First-principles data

## otherwise clean Ge(001)-2×1, reaction AsH* → As* + H* (decomposition of an adsorbed fragment; the group's H moves to a surface Ge atom that is two bonds from its site) bridging the two atoms of one dimer (Ge and Ge), 2.56 nm² cell
r²SCAN+rVV10 results
remark: this method missed its lab check on barriers
activation barrier: 1.05 eV
reverse barrier: 0.56 eV

## bare β-Ga2O3(010), O atom (bonded to Mo) of intact adsorbed MoO2Cl2, coverage 0.73 per nm²
r²SCAN on r²SCAN+rVV10 geometries results
remark: the surface is metastable, as it has a lower form; at best metastable, as a reacted form is lower
Bader charge of O (ground state): -0.72 e

## cubic zinc-blende GaN with 4.17% of the cations substituted by Cr, no applied stress, one SQS realization with cell contents Ga46Cr2N48
r²SCAN+rVV10 results
effective coordination number of Ga: 4.0
mean bond length of Ga: 1.945 Å
effective coordination number of Cr: 4.0
mean bond length of Cr: 1.960 Å
effective coordination number of N: 4.0
mean bond length of N: 1.945 Å

## Ga_Si defect near the interface of SiO2 with the polar faces of Al0.25Ga0.75N, interface 2, Al0.25Ga0.75N (000-1) (N face)/amorphous SiO2, d = 5.8 Å into the SiO2, site bonded to 4 O atoms
HSE06 hybrid DFT results
remark: one site in one model; a metastable level; this method missed its lab check
vertical level above valence band of Al0.25Ga0.75N (charge 0 to -1): 2.35 eV
relaxation energy after the vertical transition (charge 0 to -1): 1.64 eV
mass-weighted displacement ΔQ between the charge states (0/-1): 3.2 amu^½ Å

## reaction Al(CH3CH(CH2)CH3)2(dmap)* → Al(CH3CH(CH2)CH3)(dmap)* + CH3CH(CH2)CH3* on Al-terminated Ni2Al3(10-11), dmap: 1-dimethylamino-2-propoxide
rev-vdW-DF2 results
Al-C distance in the transition state (breaking bond): 2.50 Å
magnitude of the transition state's imaginary frequency (rigid slab): 49 cm-1
net Bader charge on the adsorbate in the transition state: -1.52 e
zero-point correction to the forward barrier: 0.02 eV

## reaction Ti(N(CH3)2)2Cl2* → Ti(N(CH3)2)2Cl* + Cl* on Si-terminated C54-TiSi2(111) precovered with 3.7 N(CH3)2 per nm², lateral cell area: 1.36 nm²
RPBE//rev-vdW-DF2 results
remark: the saddle has no imaginary mode on a rigid slab; the surface itself rearranges; the layer rearranges into a higher form than its reference, and a lower one may exist
energy of the transition state relative to the gas-phase reactant: 4.21 eV

## low-density amorphous InGaZnO4 (4.75 g/cm³), In atom (bonded to 5 O; 3.65 Å from the defect) at an O vacancy with one H 3.0 Å away (charge -1; as H on metal; the missing O was bonded to 2 In and 1 Zn; the metals nearest to the vacant site are In at 1.4 Å, In at 2.4 Å, Zn at 2.6 Å, Ga at 3.1 Å and In at 3.7 Å)
r2SCAN meta-GGA results
remark: not checked against measurements; a learned potential made the glass; metals trap two of the electrons, and in HSE06 such forms are almost never as stable as charge +1; without the cell's charged background, about 0.2 eV higher per unit of positive charge; with the core hole its sign may differ
initial-state In 1s binding-energy shift (relative to its element's mean in the defect-free film): 0.10 eV
initial-state In 1s binding-energy shift (relative to the same atom without the defect): -0.06 eV

## nitrogen at a Σ3 (110) twist grain boundary in body-centered cubic tungsten, solute coverage of 1.17 nm⁻²
RPBE results
remark: the same calculation in r2SCAN missed its lab check
segregation energy from its most stable site in bulk W (negative if bound) (most stable site): -1.56 eV

## gaseous GaMe2I, name: iododimethylgallium
binary-encounter-Bethe (BEB) theory on G0W0 levels//ωB97X-D3(BJ) results
remark: not checked against measurements
electron-impact ionization rate coefficient (Maxwellian electrons, kT = 2 eV): 6.7e-16 m³/s
electron-impact ionization rate coefficient (Maxwellian electrons, kT = 3 eV): 4.8e-15 m³/s
electron-impact ionization rate coefficient (Maxwellian electrons, kT = 5 eV): 2.7e-14 m³/s
electron-impact ionization rate coefficient (Maxwellian electrons, kT = 10 eV): 1.2e-13 m³/s

## the gas-phase dissociation PH(NEt2)2 → P(NEt2)2 + H
r²SCAN-D4//ωB97X-D3(BJ) results
remark: not checked against measurements
bond dissociation energy at 0 K: 3.01 eV

## zircon-type HfO4Si, substitutional Co impurity at the Hf site, charge -3, spin 1, about C2v symmetry, nucleus: Hf with 8 O at 2.00 to 2.36 Å, 3.4 Å from the atom with the most spin, mean of 2 alike
DD-PBE0 on HSE06 geometries results
remark: hardly checked against measurements for such a metal; the isotropic part lacks core polarization
isotropic ¹⁷⁷Hf hyperfine coupling a: -0.92 MHz
axial ¹⁷⁷Hf hyperfine coupling b (A∥ = a + 2b): 0.13 MHz

## amorphous gallium zinc oxide with an atomic Ga:Zn ratio of 5:1, O atom (bonded to 3 Ga; 3.45 Å from the defect) at interstitial H (charge -1; as a hydroxyl; nearest metals Zn at 2.5 Å, Ga at 2.5 Å, Ga at 2.6 Å, Ga at 2.6 Å and Ga at 2.8 Å)
HSE06 on r²SCAN geometries results
remark: such values missed their lab check; a learned potential made the glass; metals trap two of the electrons
quadrupole coupling C_Q of ¹⁷O: 5.66 MHz

## a-InGaZnO (In:Ga:Zn = 1:3:6), O atom (bonded to 2 In and 2 Zn; 3.58 Å from the defect) at interstitial H (charge -1; as a hydroxyl; nearest metals Zn at 2.6 Å, Zn at 2.6 Å, Zn at 2.6 Å, Ga at 2.6 Å and Zn at 2.8 Å)
r2SCAN meta-GGA results
remark: not checked against measurements; a learned potential made the glass; it may ionize in a larger cell; metals trap two of the electrons, and in HSE06 such forms are almost never as stable as charge +1; includes a lasting rearrangement of the glass; without the cell's charged background, about 0.2 eV higher per unit of positive charge; with the core hole its sign may differ
initial-state O 1s binding-energy shift (relative to its element's mean in the defect-free film): 0.14 eV
initial-state O 1s binding-energy shift (relative to the same atom without the defect): -0.07 eV

## R3m InGaZnO4 with 11.1% of the Ga atoms replaced by Re (1.4×10²¹ cm⁻³), Ga and Zn ordered into separate layers, periodic C_1h impurity centers in the neutral charge state, lattice vectors from r2SCAN before doping, SOC off
HSE06 on r²SCAN geometries results
remark: not checked against measurements; another form is close in energy, and other methods may prefer it
shift of the valence band edge on doping (aligned at the host's cores): -0.032 eV
spectral weight kept by the valence band edge: 90 %
share of the valence band edge on Re: 0.8 %
spin splitting of the valence band edge (minority minus majority): 0.039 eV
shift of the conduction band edge on doping (aligned at the host's cores): 0.151 eV
spectral weight kept by the conduction band edge: 82 %

## monoclinic HfO2 (P21/c, #14), Li interstitial complexed with a substitutional Al impurity at the Hf site, charge +1, spin 1/2, about C1 symmetry, nucleus: O with 1 Al at 1.90 Å, 1 Li at 1.92 Å, 1 O at 2.17 Å and 2 Hf at 2.20 to 2.74 Å, with the most spin
r²SCAN on HSE06 geometries results
quadrupole coupling eQVzz/h of ¹⁷O: -8.15 MHz
net spin on the atom (in its Voronoi cell): 0.498 electrons

## hydroxylated anatase TiO2(001), with 4.7 terminal OH per nm², surface Ti atom (bonded to 5 O, and to N of the adsorbate; 1.6 Å below the adsorbate-free surface's top heavy atom) beside intact adsorbed HNMe2, coverage 0.78 per nm²
HSE06 ΔSCF on r²SCAN+rVV10 geometries results
remark: the real surface's full reconstruction is left out; its calibration, in a metal, may not carry over; at best metastable, as a reacted form is lower; less sure for a transition metal in a compound
core-level Ti 2p3/2 binding energy (from the vacuum level of the adsorbate-free surface, calibrated to one measured line): 463.61 eV

## CH/Ir(100), lateral cell area: 1.19 nm²
r²SCAN+rVV10//rev-vdW-DF2 results
mean formation energy per adsorbate (10.1 per nm², against CH4(g) and H2(g)): 0.74 eV
mean formation energy per adsorbate (11.8 per nm², against CH4(g) and H2(g)): 0.93 eV
mean formation energy per adsorbate (13.4 per nm², against CH4(g) and H2(g)): 1.09 eV

## m-O2Zr, N interstitial, spin magnetic moments of 1 and 0 μB in charge states -2 and -3, respectively
r2SCAN meta-GGA results
remark: one charge is never the lowest (negative U); the carrier changes its orbital on the way; the host also self-traps holes; from an extrapolated curve; such barriers missed their lab check, and real ones can be far lower
classical capture barrier from the configuration-coordinate curves (hole capture at charge -3): 0.08 eV

## TaC (Fm-3m), Ir on C's site
PBEsol on r²SCAN geometries results
remark: not checked against measurements
solution energy (against bulk Ir and diamond): 5.04 eV

## Pca2_1 ZrO2 (100) slab in vacuum (6 cation layers), Mg-doped in the outermost cation plane, 1 Zr replaced and 1 O removed per 1×2 cell of 51 Å², no adsorbates, polar axis c
PBEsol on r²SCAN+rVV10 geometries results
remark: the same calculation in r2SCAN+rVV10 missed its lab check; the doped film is only metastable; the doped film is only metastable with the dopants in the middle; includes a rearrangement of a face with the dopants in the middle
segregation energy from the film's middle (negative if favorable): -1.195 eV per Mg

## the reaction Si3H8* → SiH3SiH2SiH2* + H* on Ni-terminated δ-Ni2Si(100) (axes b < a < c) precovered with 2.9 PF3 per nm², 1.05 nm² cell
harmonic transition-state theory on r²SCAN+rVV10//rev-vdW-DF2 results
remark: the same calculation in rev-vdW-DF2 missed its lab check on clean surfaces' barriers; the layer rearranges into a higher form than its reference, and a lower one may exist; an adsorbate has partly split
log10 of the backward rate constant in s⁻¹ (300 °C, per site at unit coverages): 10.4

## the gas-phase oxidative addition Rh(CH2CHCH2)(CO)2 + CH3OH → RhH(CH2CHCH2)(CH3O)(CO)2
PW6B95-D3(BJ)//ωB97X-D3(BJ) results
remark: the same calculation in ωB97M-V missed its lab check on activation energies
activation enthalpy at 298 K (from separated reactants, singlet path): 173.7 kJ/mol

## wurtzite AlN, substitutional Si impurity at the Al site complexed with a substitutional C impurity at the N site, charge +1, spin 1/2, about Cs symmetry, nucleus: Si with 3 N at 1.78 Å and 1 C at 1.82 Å, part of the defect, 1.82 Å from the atom with the most spin
HSE06 hybrid DFT results
remark: the isotropic part lacks core polarization
principal ²⁹Si hyperfine value (smallest in size): 27.9 MHz
principal ²⁹Si hyperfine value (middle in size): 28.6 MHz
principal ²⁹Si hyperfine value (largest in size): 29.2 MHz

## La2O3 glass, reaction La-O + H2O → La-OH + H-O of one molecule with one La-O bond, one scissile bond of 2.45 Å picked for a low-energy TS, attacked La centre bearing 6 O, departing O bearing 4 La at 91°, 102° and 152° to the scissile bond
PBE0-D3(BJ) on r²SCAN+rVV10 geometries results
remark: a learned potential made the glass
computed gap of the cell at Γ (before the molecule comes): 5.41 eV
computed gap of the cell at Γ (with the molecule beside it, before it reacts): 5.43 eV

## the aqueous cleavage of the Zn-O bond of Zn(OH)(H2O)2-OZn(OH)(H2O)2 (a cluster model of an oxide of In, Ga, Zn or Sn, such as IGZO or ITO) by H2PO4⁻, 3 further explicit waters, etchant at 1 mol/L, a path on which the metal first binds the new group
r²SCAN-D4/SMD//B3LYP-D4 results
remark: this method missed its lab check; the change with temperature is unreliable; the metal has fewer neighbors than in many solids, so may react far more easily than its film; the metal may hold too few waters; ωB97M-V's barriers on metals are below measured ones; forms with a further bridge, which can be much lower, were left out
log10 of the Eyring rate per bond in s⁻¹ (80 °C, 1 mol/L of etchant): 10.1
log10 of the Eyring rate per bond in s⁻¹ (160 °C, 1 mol/L of etchant): 10.6

## dissociation of adsorbed Al(N(CH3)2)(ethylcyclopentadienyl) into adsorbed Al(N(CH3)2) and adsorbed ethylcyclopentadienyl on the Al/Ni-terminated (110) surface of NiAl
harmonic transition-state theory on rev-vdW-DF2 results
remark: this method missed its lab check on barriers; no saddle was found on the path
log10 of the forward rate constant in s⁻¹ (200 °C): 4.4
log10 of the forward rate constant in s⁻¹ (300 °C): 6.2
log10 of the forward rate constant in s⁻¹ (400 °C): 7.5
log10 of the backward rate constant in s⁻¹ (300 °C, per site at unit coverages): 11.0

## O3 adsorbed on Ru(0001) precovered with 2.9 tmm per nm², 1.02 nm² cell, tmm: trimethylenemethane
r²SCAN+rVV10//rev-vdW-DF2 results
remark: the same calculation in rev-vdW-DF2 missed its lab check on clean surfaces; the program warned about an electronic state; includes a transfer of charge that depends on the cell, and is probably overstated; an adsorbed state may be short-lived; only a state on top of the layer, and a chemisorbed one may have been missed; it may split as it lands
adsorption energy (negative if bound): -1.09 eV

## AlH(CH3)2* + RuCl4* → AlH(CH3)2Cl* + RuCl3* on RuAl(110) (Al/Ru termination)
optB88-vdW//rev-vdW-DF2 results
remark: the same calculation in rev-vdW-DF2 missed its lab check; close to its periodic image, so may depend on the cell's size; the barrier may be too low, as DFT didn't follow the whole path
activation barrier from the separately adsorbed reactants: 0.87 eV

## bare RuO2(110), ordered monolayer of the phosphonic acid C12H27O3P (R-PO(OH)2 → RPO3H* + H*, R = dodecyl, H* on a surface anion), 3.4 molecules per nm², 2 per cell
r²SCAN+rVV10 on rev-vdW-DF2 geometries results
remark: not checked against measurements; r2SCAN+rVV10's magnetism here may be an artefact
work function of the uncoated surface: 5.61 eV

## CTi (Fm-3m, #225), cadmium impurity atoms dissolved, chemical potentials bounded by the elemental phases or spontaneous vacancy formation, competing compounds not considered
optB86b-vdW on r²SCAN geometries results
remark: the same calculation in r2SCAN missed its lab check
equilibrium activation energy of diffusion by C vacancies, from its most stable site (Ti-rich): 3.02 eV
equilibrium activation energy of diffusion by C vacancies, from its most stable site (C-rich): 3.89 eV

## CuAu-type As2GaIn, In vacancy complexed with a substitutional Si impurity at the In site, In and Ga in alternate (001) planes (the real alloy is mostly random), charge -2, atom: Si with 4 As at 2.39 to 2.43 Å, part of the defect
HSE06 ΔSCF on r²SCAN geometries results
remark: such values missed their lab check; one k-point can split like atoms by about 0.3 eV; the frozen core may make Si's shifts 10 to 20% too large
core-level Si 2p binding-energy shift (relative to Si on Ga's site at charge +1): -0.91 eV

## tetragonal O3SrTi, substitutional Al impurity at the Ti site, spin magnetic moments of 2 and 1 μB in charge states +1 and 0, respectively
HSE06 + one-dimensional multiphonon theory results
remark: one charge is never the lowest (negative U); depends on the cell's size; may include a distortion of the host itself; from an extrapolated curve; such values missed their lab check badly, and real capture can be far faster
direct multiphonon capture cross-section at 300 K (hole capture at charge 0): 5.5e-16 cm²
direct multiphonon capture cross-section at 150 K (hole capture at charge 0): 1.2e-16 cm²
direct multiphonon capture cross-section at 450 K (hole capture at charge 0): 1.2e-15 cm²
direct multiphonon capture coefficient at 300 K (hole capture at charge 0): 3.6e-09 cm³/s
activation energy of the capture cross-section near 300 K (hole capture at charge 0): 0.06 eV